Computed values

MgZnSi2O6 (space group R3, rhombohedral) | DFT (LDA) | static permittivity: 10.6
InGaNAs (space group R3m, rhombohedral) | SevenNet-0 (machine-learned potential) | shear modulus (Hill average): 8.29 GPa | Young's modulus (Hill average): 23.91 GPa | elastic constant C11: 75.96 GPa | elastic constant C12: 74.31 GPa | elastic constant C13: 53.40 GPa | elastic constant C33: 113.8 GPa
ordered Ge2.5Sn0.5N4 (space group I-4, tetragonal) | SevenNet-l3i5+D3(BJ) (machine-learned potential) (remark: without LO-TO splitting) | top optical phonon: 834 cm-1
Na2Au (space group I4/mcm, tetragonal) | AM05 | density of states within about 0.2 eV of the Fermi level: 0.292 states/eV per atom
Sn2Si4C3Ge3 (space group P3m1), at 1 GPa | rev-vdW-DF2 | change in volume: -1.376 %
TiWSi4 (space group Amm2, orthorhombic), (001) plane strained biaxially by -0.8% | SevenNet-0 (machine-learned potential) | volume: 14.0 Å³/atom
Cd2ZnS2Se (space group P3m1, trigonal), uniaxially strained by +3.6% along [11-20] | SevenNet-0 (machine-learned potential) | energy relative to the unstrained cell: 4.541 meV/atom | uniaxial stress, positive in tension: 1.620 GPa
InAl2Sb3 (space group P3m1) | GW (G0W0 from LDA) | calculated smallest direct gap: 1.073 eV